With r2SCAN+D3(BJ)-ATM, we obtain for a 2D sheet of HfSTe an ionization energy of 4.82 eV.
With GGA-PBEsol, we obtain for a 2D sheet of ZrHfN2Br2 (uniaxial strain of +3% in the sheet plane, transverse to the shortest primitive vector) an ionization energy of 6.24 eV.